Q: What does r²SCAN give for Sn-doped SiGe (F-43m, 3.7×10²⁰ cm⁻³, 1.56% of Si sites substituted) (ordered alloy, periodic array of neutral dopants, at the undoped r2SCAN lattice, no spin-orbit coupling) (remark: not checked against measurements)?
A: The doped-to-undoped conduction band velocity ratio at the filling level for one electron per dopant, corrected for supercell band folding is 1, the conduction-band spectral weight after unfolding, at the energy one electron per impurity atom would reach is 99 %, the Sn character of the CB (at E$_{F}$ for 1 e⁻ per dopant) is 0.8 % and the fraction of the conduction band on the replaced host atom prior to doping, at the filling level for one electron per dopant is 0.7 %.